First-principles data

AlBAsSb (R3m), +1.5% isotropic strain within the (0001) plane by PBE+D3(BJ) => electronic DOS in a window of about ±0.2 eV centered on the Fermi energy 0.160 states/eV per atom, mean Fermi speed 3.772 10⁵ m/s, E(ε) − E(0) 2.751 meV per atom, average in-plane stress (tensile positive) 1.536 GPa